DFT results

Ba₂N₂I (C2/c, no. 15); PET-OMat-S (machine-learned potential); shear modulus (Hill average): 16.13 GPa; Young's modulus (Hill average): 40.94 GPa; Poisson's ratio (Hill average): 0.269; longitudinal speed of sound in a polycrystal: 3.176 km/s; transverse speed of sound in a polycrystal: 1.786 km/s; elastic Debye temperature: 194.4 K